Within HSE06, rock salt CaO (+3.6% [110]/[001] shear strain) is found to have a calculated energy band gap of 5.24 eV. Measurements on unstrained CaO (Fm-3m) find a band gap of 7.0 eV.
ZrTiMo2S8 (Cm) was studied in rVV10, where its calculated energy band gap equals 0.00 eV.
Within HSE06, ceria (CeO₂) (Fm-3m) (uniaxial strain ∥ [110]: +1.6%) is found to have a calculated energy band gap of 3.47 eV. Experimentally, unstrained CeO2 (Fm-3m) has a band gap of 3.15 eV.
Ti₄Ni₄In₂BiSb (I-4) (-1.5% (001) biaxial strain) was studied in HSE06, where its calculated energy band gap equals 0.56 eV.